Calculated properties

Compound, Symmetry, Theory, Result
CaIn2SnN4, I-42m, r2SCAN meta-GGA, minimum eigenvalue of the hole effective-mass tensor 2.11 mₑ; mh* along the heaviest direction 2.26 mₑ; hole density-of-states effective mass 3.34 mₑ; VB1–VB2 splitting at the VBM 0.08 eV; minimum energy spacing between the highest and second-highest valence bands near the band edge 0.00 eV; splitting between the spin-up and spin-down valence band maxima 0.00 eV
ZnInOF3, Amm2, r2SCAN+rVV10, minimum eigenvalue of the hole effective-mass tensor 3.24 mₑ; mh* along the heaviest direction 11.42 mₑ; splitting between the spin-up and spin-down valence band maxima 0.00 eV; VB1–VB2 splitting at the VBM 0.68 eV